Relaxed structures from a DFT study of S on P's site at the In core of the 90° Shockley partial in InP (F-43m)

They can include metastable forms and reference structures, such as a clean host or a free molecule. Learned potentials proposed many of the starting structures, and made any amorphous part.

The defect in the dipole's cell (In288P287S, charge +1), relaxed in r2SCAN:
576
Lattice="20.4103 -20.5032 0.021 22.9027 20.5032 -0.0398 0 0 16.707" pbc="T T T"
P 11.415 -10.668 0.022
P 21.136 -7.263 0.002
P 28.302 -7.269 0
In 8.946 -6.37 0.012
In 16.327 -6.393 0.003
In 23.547 -6.402 0
In 30.701 -6.435 0.022
P 30.78 -3.868 0.009
P 37.69 -3.928 -0.001
P 8.844 -3.814 0.012
P 23.694 -3.84 -0.005
In 3.96 -2.977 0.006
In 18.934 -2.991 0.004
P 19.343 -0.451 -0.009
In 1.106 0.429 0.001
In 8.189 0.411 0.033
P 36.876 2.937 -0.008
P 22.072 2.993 -0.013
In 24.493 3.869 -0.014
P 24.599 6.423 -0.007
P 31.882 6.36 0.039
P 17.441 6.453 0
In 19.836 7.289 -0.008
In 27.021 7.268 0
In 34.306 7.25 -0.007
P 12.648 9.789 -0.015
P 19.841 9.837 0.002
P 27.052 9.829 -0.006
In 15.04 10.628 0.03
In 22.237 10.698 -0.011
In 29.47 10.685 0.007
P 29.437 13.247 -0.015
P 22.181 13.254 -0.016
In 17.389 14.028 -0.005
In 24.585 14.108 -0.022
In 19.636 17.496 -0.032
P 3.532 -0.439 0.065
In 14.493 0.587 0.143
In 31.867 3.781 0.113
P 15.004 13.176 0.087
In 33.182 -3.088 0.288
P 33.929 -0.616 0.901
In 12.036 0.586 1.493
P 36.002 -0.628 1.742
P 12.719 -3.727 1.928
In 12.662 -6.319 2.029
P 30.048 -0.5 2.006
In 25.389 0.448 1.99
In 40.845 0.45 2.038
P 11.435 3.035 2.006
In 6.757 3.895 2.031
In 13.792 3.945 2.029
In 9.064 7.278 2.027
In 23.222 17.513 2.049
P 22.839 20.06 2.045
P 17.623 -17.504 2.088
In 20.034 -16.646 2.094
P 19.911 -14.091 2.092
P 27.082 -14.063 2.066
In 15.029 -13.267 2.098
In 22.318 -13.241 2.09
P 15.034 -10.686 2.093
P 22.284 -10.684 2.088
P 29.448 -10.684 2.076
In 31.857 -9.903 2.087
In 10.211 -9.769 2.115
In 17.46 -9.825 2.095
In 24.684 -9.824 2.088
P 31.843 -7.365 2.092
P 17.515 -7.252 2.1
P 24.72 -7.268 2.086
P 10.222 -7.18 2.102
In 19.946 -6.411 2.093
In 27.12 -6.426 2.085
P 27.225 -3.867 2.076
P 5.219 -3.816 2.106
P 20.102 -3.847 2.098
In 36.511 -3.141 2.102
In 15.237 -3.03 2.071
In 22.53 -2.97 2.08
In 29.622 -3.042 2.094
In 7.639 -2.915 2.137
P 22.943 -0.428 2.058
In 4.781 0.432 2.13
In 18.352 0.484 2.109
P 4.393 2.978 2.07
P 18.501 3.02 2.079
P 25.709 2.994 2.062
In 35.544 3.721 2.079
In 28.165 3.826 2.072
In 20.914 3.868 2.081
P 35.506 6.318 2.068
P 21.005 6.42 2.084
P 28.242 6.393 2.081
P 13.844 6.473 2.078
In 30.676 7.239 2.132
In 16.246 7.269 2.091
In 23.408 7.286 2.083
P 16.245 9.811 2.114
P 23.435 9.843 2.082
P 30.703 9.821 2.096
In 18.635 10.666 2.092
In 25.846 10.701 2.081
P 18.583 13.217 2.094
P 25.809 13.261 2.071
In 20.969 14.089 2.075
In 28.225 14.127 2.076
P 20.835 16.644 2.057
In 34.222 -6.54 2.222
S 15.938 -0.462 2.159
P 7.239 -0.377 2.247
P 33.032 2.884 2.251
P 34.163 -4.002 2.409
In 32.351 0.415 2.651
P 12.337 -0.446 3.852
In 28.829 0.428 4.037
In 37.082 0.428 3.991
In 11.625 -2.915 4.106
P 26.443 -0.441 4.128
P 39.562 -0.436 4.056
P 14.937 2.967 4.101
P 36.848 2.971 4.149
P 7.884 3.1 4.14
In 39.288 3.84 4.13
In 10.272 3.936 4.112
P 10.259 6.475 4.115
P 24.435 16.651 4.141
In 19.635 17.528 4.133
P 21.227 -17.516 4.18
In 23.628 -16.659 4.182
P 16.274 -14.103 4.179
P 23.505 -14.105 4.178
In 25.9 -13.252 4.172
In 18.695 -13.246 4.178
P 11.418 -10.68 4.195
P 18.674 -10.684 4.177
P 25.853 -10.701 4.174
In 28.25 -9.876 4.168
In 13.831 -9.773 4.173
In 21.09 -9.834 4.177
P 21.139 -7.273 4.176
P 28.247 -7.334 4.174
P 13.856 -7.184 4.153
In 30.659 -6.597 4.187
In 16.304 -6.369 4.18
In 23.545 -6.406 4.172
In 9.023 -6.244 4.196
P 30.639 -4.073 4.167
P 37.7 -3.902 4.204
P 16.428 -3.787 4.199
P 23.686 -3.849 4.168
P 9.057 -3.635 4.199
In 3.935 -2.988 4.184
In 18.907 -2.971 4.175
In 26.092 -2.988 4.162
P 3.538 -0.446 4.174
P 19.343 -0.433 4.237
In 1.132 0.436 4.15
In 21.792 0.444 4.172
P 29.356 2.947 4.183
P 22.087 2.992 4.164
In 17.323 3.847 4.179
In 24.509 3.861 4.153
P 17.408 6.398 4.181
P 24.616 6.422 4.164
P 31.878 6.352 4.243
In 34.309 7.235 4.163
In 12.654 7.286 4.167
In 19.806 7.257 4.174
In 27.036 7.283 4.166
P 12.641 9.823 4.173
P 19.827 9.81 4.177
P 27.078 9.851 4.164
In 15.049 10.616 4.211
In 22.223 10.681 4.171
In 29.5 10.732 4.175
P 22.172 13.238 4.163
P 29.504 13.313 4.159
In 17.391 14.045 4.188
In 24.574 14.096 4.157
In 14.674 0.429 4.267
In 31.85 3.772 4.333
P 15.024 13.154 4.264
In 8.359 0.582 4.374
In 32.924 -3.126 4.489
P 32.249 -0.636 5.128
In 10.844 0.582 5.65
P 30.17 -0.634 5.949
P 36.119 -0.501 6.136
In 40.817 0.435 6.146
In 29.582 -3.129 6.24
In 25.356 0.462 6.243
P 11.441 3.027 6.17
In 13.827 3.851 6.221
In 28.13 3.856 6.244
P 13.841 6.406 6.233
In 9.067 7.272 6.218
P 25.8 13.244 6.243
In 20.97 14.097 6.248
In 28.213 14.105 6.242
P 20.831 16.656 6.225
In 23.219 17.526 6.227
P 22.848 20.076 6.193
P 17.599 -17.515 6.261
In 20.018 -16.659 6.266
P 19.9 -14.101 6.27
P 27.083 -14.069 6.272
In 22.309 -13.251 6.268
In 15.07 -13.223 6.268
P 15.05 -10.655 6.257
P 22.275 -10.692 6.268
P 29.449 -10.685 6.259
In 31.853 -9.882 6.288
In 10.214 -9.772 6.282
In 17.475 -9.812 6.262
In 24.675 -9.832 6.26
P 24.705 -7.277 6.264
P 31.843 -7.341 6.299
P 10.226 -7.184 6.28
P 17.524 -7.247 6.255
In 27.108 -6.454 6.265
In 19.952 -6.405 6.261
In 12.665 -6.313 6.269
P 27.188 -3.899 6.262
P 5.198 -3.845 6.263
P 20.101 -3.846 6.256
P 12.735 -3.725 6.28
In 22.529 -2.977 6.257
In 36.503 -3.049 6.276
In 7.607 -2.922 6.269
In 15.233 -2.925 6.319
P 6.997 -0.432 6.311
P 22.944 -0.437 6.258
In 4.625 0.426 6.295
In 18.132 0.447 6.325
P 4.384 2.984 6.256
P 18.493 2.985 6.262
P 25.689 3.005 6.253
In 35.637 3.844 6.278
In 6.758 3.885 6.255
In 20.901 3.85 6.252
P 21.002 6.407 6.259
P 28.232 6.415 6.262
P 35.555 6.405 6.254
In 16.23 7.252 6.273
In 23.407 7.272 6.252
In 30.663 7.266 6.307
P 16.24 9.798 6.297
P 23.433 9.831 6.255
P 30.698 9.839 6.271
In 18.633 10.652 6.266
In 25.844 10.685 6.253
P 18.591 13.202 6.266
In 34.233 -6.53 6.367
P 15.68 -0.392 6.429
P 33.217 2.94 6.432
P 34.187 -3.986 6.485
In 33.84 0.464 6.822
P 10.577 -0.44 8.027
In 29.126 0.435 8.19
In 37.357 0.404 8.169
In 25.894 -13.204 8.345
P 25.872 -10.654 8.349
In 28.276 -9.824 8.345
P 13.891 -7.234 8.331
P 23.69 -3.838 8.349
In 26.099 -2.961 8.343
In 11.26 -2.908 8.27
P 19.369 -0.454 8.35
P 39.743 -0.451 8.279
P 26.637 -0.433 8.258
In 21.772 0.446 8.332
P 36.876 2.937 8.346
P 7.937 2.98 8.321
P 22.077 2.992 8.343
P 29.39 2.976 8.31
P 15.011 3.102 8.331
In 10.296 3.889 8.272
In 24.494 3.87 8.34
In 39.291 3.854 8.324
P 10.258 6.435 8.297
P 24.601 6.423 8.347
In 12.658 7.243 8.322
In 34.305 7.25 8.347
In 19.836 7.289 8.35
P 12.649 9.784 8.337
P 27.052 9.828 8.348
In 22.237 10.698 8.344
P 29.436 13.247 8.339
P 22.181 13.255 8.338
In 17.389 14.028 8.349
In 24.585 14.108 8.332
P 24.452 16.664 8.314
In 19.635 17.496 8.322
P 21.218 -17.518 8.356
In 23.615 -16.657 8.36
P 16.278 -14.09 8.361
P 23.51 -14.097 8.356
In 18.698 -13.235 8.359
P 11.414 -10.67 8.376
P 18.671 -10.672 8.356
In 13.839 -9.805 8.354
In 21.087 -9.823 8.355
P 21.133 -7.26 8.356
P 28.301 -7.269 8.354
In 8.945 -6.37 8.371
In 16.33 -6.401 8.354
In 23.544 -6.4 8.353
In 30.701 -6.436 8.376
P 30.779 -3.868 8.363
P 37.69 -3.928 8.352
P 8.846 -3.815 8.37
P 16.483 -3.846 8.352
In 3.96 -2.977 8.36
In 18.927 -2.987 8.354
P 3.534 -0.439 8.417
In 1.107 0.43 8.354
In 8.186 0.407 8.387
In 17.381 3.911 8.354
P 17.445 6.45 8.358
P 31.882 6.36 8.392
In 27.021 7.268 8.353
P 19.842 9.838 8.356
In 15.04 10.628 8.385
In 29.471 10.684 8.362
P 15.003 13.175 8.441
In 31.866 3.781 8.466
In 33.181 -3.088 8.641
In 14.546 0.595 8.56
P 33.928 -0.616 9.255
In 12.052 0.592 9.818
P 36.001 -0.628 10.095
P 12.749 -3.723 10.284
In 25.39 0.447 10.344
P 17.623 -17.504 10.442
In 20.034 -16.644 10.447
P 19.91 -14.089 10.446
P 27.084 -14.062 10.418
In 22.318 -13.24 10.443
P 15.034 -10.688 10.447
P 22.283 -10.682 10.441
P 29.449 -10.684 10.428
In 31.859 -9.905 10.439
In 17.46 -9.826 10.449
In 24.683 -9.823 10.441
P 31.843 -7.366 10.445
P 24.717 -7.266 10.439
In 19.941 -6.406 10.447
In 27.118 -6.425 10.438
In 12.666 -6.303 10.384
P 27.222 -3.865 10.429
In 22.522 -2.968 10.434
In 29.619 -3.042 10.447
In 15.272 -2.93 10.416
P 30.045 -0.5 10.359
P 22.948 -0.428 10.412
In 40.846 0.451 10.391
P 4.393 2.978 10.422
P 11.429 3.035 10.363
P 18.514 2.985 10.435
P 25.711 2.993 10.415
In 35.543 3.72 10.433
In 28.166 3.826 10.426
In 6.756 3.895 10.383
In 13.789 3.94 10.395
In 20.905 3.861 10.436
P 35.505 6.317 10.422
P 21.008 6.415 10.438
P 28.243 6.393 10.435
P 13.844 6.472 10.432
In 9.066 7.277 10.379
In 16.246 7.269 10.445
In 23.408 7.285 10.437
P 23.436 9.843 10.435
P 30.704 9.821 10.45
In 18.635 10.667 10.446
In 25.847 10.701 10.435
P 18.583 13.218 10.447
P 25.809 13.262 10.425
In 20.969 14.09 10.429
In 28.224 14.128 10.43
P 20.835 16.645 10.411
In 23.222 17.514 10.402
P 22.841 20.061 10.399
In 15.028 -13.268 10.451
In 10.212 -9.766 10.469
P 17.514 -7.258 10.455
P 10.227 -7.179 10.456
P 5.218 -3.815 10.46
P 20.096 -3.844 10.452
In 36.511 -3.141 10.455
In 7.639 -2.916 10.494
P 15.912 -0.445 10.475
In 4.782 0.433 10.483
In 18.281 0.43 10.462
In 30.676 7.24 10.486
P 16.245 9.812 10.468
In 34.222 -6.54 10.575
P 7.237 -0.377 10.604
P 33.031 2.883 10.604
P 34.162 -4.002 10.762
In 32.348 0.415 11.004
P 12.324 -0.424 12.208
In 37.082 0.428 12.345
In 11.633 -2.887 12.438
P 39.562 -0.435 12.409
In 28.826 0.428 12.393
P 21.228 -17.515 12.533
In 23.628 -16.659 12.535
P 16.275 -14.103 12.533
P 23.506 -14.105 12.531
In 25.901 -13.252 12.524
In 18.695 -13.244 12.533
P 11.418 -10.681 12.548
P 18.673 -10.682 12.534
P 25.853 -10.7 12.526
In 28.25 -9.876 12.521
In 13.83 -9.771 12.525
In 21.089 -9.831 12.531
P 21.136 -7.27 12.53
P 28.247 -7.334 12.527
P 13.857 -7.185 12.505
In 30.659 -6.597 12.539
In 16.305 -6.37 12.536
In 23.543 -6.404 12.526
In 9.025 -6.24 12.546
P 30.638 -4.073 12.519
P 16.429 -3.804 12.544
P 23.682 -3.847 12.522
In 3.934 -2.988 12.537
In 18.896 -2.965 12.532
In 26.089 -2.987 12.516
P 3.54 -0.445 12.529
P 26.44 -0.44 12.486
In 1.134 0.437 12.504
In 14.715 0.404 12.547
In 21.797 0.442 12.529
P 29.356 2.947 12.537
P 14.93 2.972 12.47
P 22.093 2.991 12.516
P 36.848 2.972 12.502
P 7.879 3.105 12.494
In 17.315 3.84 12.508
In 39.288 3.84 12.483
In 10.268 3.939 12.461
In 24.51 3.861 12.507
P 17.41 6.395 12.531
P 24.618 6.422 12.517
P 10.258 6.479 12.47
In 34.308 7.235 12.517
In 12.655 7.285 12.52
In 19.805 7.257 12.524
In 27.037 7.284 12.519
P 12.642 9.824 12.527
P 19.828 9.81 12.529
P 27.079 9.852 12.518
In 22.223 10.682 12.523
In 29.5 10.733 12.528
P 22.172 13.238 12.516
P 29.506 13.314 12.512
In 17.391 14.046 12.541
In 24.574 14.096 12.51
P 24.434 16.651 12.495
In 19.635 17.529 12.486
P 37.701 -3.902 12.557
P 9.061 -3.633 12.551
P 19.367 -0.435 12.587
P 31.878 6.351 12.597
In 15.048 10.617 12.563
P 15.024 13.155 12.617
In 8.353 0.587 12.733
In 31.849 3.772 12.687
In 32.924 -3.126 12.842
P 32.249 -0.636 13.481
In 10.842 0.592 13.994
P 30.17 -0.634 14.303
P 36.119 -0.501 14.489
In 40.817 0.435 14.5
P 11.438 3.036 14.525
P 22.848 20.076 14.546
P 17.599 -17.515 14.615
In 20.018 -16.659 14.62
P 19.9 -14.101 14.624
P 27.082 -14.066 14.626
In 22.31 -13.251 14.621
In 15.071 -13.222 14.622
P 15.051 -10.654 14.61
P 22.276 -10.692 14.621
P 29.449 -10.684 14.613
In 31.853 -9.881 14.64
In 10.214 -9.771 14.634
In 17.475 -9.81 14.621
In 24.676 -9.833 14.613
P 24.705 -7.278 14.616
P 10.226 -7.183 14.631
P 17.524 -7.245 14.616
In 27.108 -6.454 14.618
In 19.952 -6.404 14.618
In 12.663 -6.308 14.614
P 27.188 -3.899 14.614
P 5.197 -3.845 14.616
P 20.1 -3.845 14.612
P 12.733 -3.721 14.62
In 29.582 -3.13 14.593
In 22.528 -2.977 14.613
In 36.503 -3.049 14.629
In 7.605 -2.923 14.614
In 15.231 -2.92 14.641
P 22.944 -0.437 14.621
In 18.128 0.448 14.646
In 25.356 0.462 14.603
P 4.383 2.983 14.61
P 18.493 2.986 14.599
P 25.69 3.005 14.607
In 35.637 3.844 14.632
In 6.755 3.888 14.608
In 13.826 3.859 14.569
In 20.9 3.85 14.597
In 28.13 3.857 14.598
P 13.838 6.411 14.592
P 21.002 6.407 14.609
P 28.232 6.416 14.616
P 35.555 6.405 14.608
In 9.066 7.274 14.572
In 16.229 7.253 14.618
In 23.407 7.272 14.603
P 16.241 9.799 14.649
P 23.433 9.831 14.608
P 30.699 9.839 14.624
In 18.634 10.652 14.617
In 25.844 10.685 14.605
P 18.591 13.203 14.619
P 25.8 13.244 14.597
In 20.97 14.097 14.601
In 28.213 14.105 14.593
P 20.831 16.656 14.578
In 23.219 17.526 14.58
P 31.843 -7.34 14.652
In 34.233 -6.53 14.72
P 6.996 -0.434 14.671
In 4.625 0.426 14.652
In 30.663 7.266 14.661
P 34.187 -3.986 14.839
P 15.675 -0.387 14.773
P 33.217 2.94 14.785
In 33.841 0.464 15.175
P 10.59 -0.427 16.384
In 29.129 0.435 16.545
In 37.358 0.404 16.522
In 11.253 -2.903 16.595
P 39.744 -0.452 16.633
P 26.64 -0.434 16.614
In 10.293 3.892 16.621
P 21.218 -17.519 16.71
In 23.615 -16.657 16.714
P 16.278 -14.09 16.715
P 23.51 -14.098 16.71
In 18.699 -13.236 16.714
In 25.894 -13.204 16.699
P 18.672 -10.673 16.712
P 25.872 -10.655 16.703
In 13.841 -9.804 16.706
In 21.089 -9.825 16.709
In 28.276 -9.824 16.698
P 13.89 -7.23 16.68
P 16.475 -3.819 16.701
In 26.102 -2.962 16.696
In 21.765 0.447 16.688
P 7.936 2.983 16.675
P 29.391 2.976 16.665
P 15.017 3.092 16.685
In 17.383 3.918 16.68
In 39.291 3.854 16.678
P 10.256 6.437 16.654
In 12.655 7.249 16.677
P 24.452 16.663 16.668
